First-principles data

Q: What does r²SCAN give for Ta<sub>2</sub>NbIr<sub>3</sub> (Imma)?
A: The single-crystal elastic constant C44 is 147 GPa, the single-crystal elastic constant C55 is 132 GPa and the single-crystal elastic constant C66 is 127 GPa.